With r2SCAN meta-GGA, we obtain for lead replacing cadmium in zinc-blende CdTe (F-43m) (spin state with total moment 0 μB for defect charge +2 and 1 μB for defect charge +1) (remark: one charge would lose its carrier to a band; such values missed their lab check) an emission width at 0 K (electron capture at charge +2) of 0.14 eV.

Calculations on iridium replacing aluminum in wurtzite AlN (P6_3mc) (spin state with total moment 1 μB for defect charge +1 and 2 μB for defect charge 0) with HSE06 hybrid DFT (remark: such values missed their lab check) yield an emission width at 0 K (electron capture at charge +1) of 0.52 eV and an emission width at 0 K (hole capture at charge 0) of 0.50 eV.

With DD-r2SCAN, we obtain for a gallium-on-zinc antisite defect paired with an indium vacancy defect in monoclinic InGaZnO4 (P2/m) (ordered-cation cell, In site, coordination number 6 (O), d_avg = 2.19 Å, M = 1 μB (q = -1), M = 0 μB (q = -2)) (remark: such values missed their lab check) an emission width at 0 K (electron capture at charge -1) of 0.52 eV and an emission width at 0 K (hole capture at charge -2) of 0.48 eV.

With HSE06 hybrid DFT, we obtain for carbon replacing nitrogen paired with a hydrogen interstitial in beta-Si3N4 (P6_3/m) (on N bonded to 3 Si at 1.74 Å on average, magnetization 1 μB per cell at charge -1 and 0 μB per cell at charge -2, not the lowest-energy form at charge -2) (remark: one charge is never the lowest (negative U); the pair isn't bound at some charges; such values missed their lab check) an emission width at 0 K (hole capture at charge -2) of 0.78 eV.